Simulation summary

- interstitial H near the interface of Al2O3 on As-terminated In0.5Ga0.5As(001), in In0.5Ga0.5As at a distance of 1.6 Å from its lower As-terminated (001) interface with Al2O3 (no. 2), 1-fold As-coordinated at q = +1, 1-fold at q = -1: DFT-HSE06 (remark: one site in one model; one charge is only metastable; this method missed its lab check; includes rebonding) vertical charge transition level above the In0.5Ga0.5As VBM (charge 0 → +1) -0.06 eV, E_relax after vertical transition (0 → +1) 0.69 eV, ΔQ (+1/0) 10.0 amu^½ Å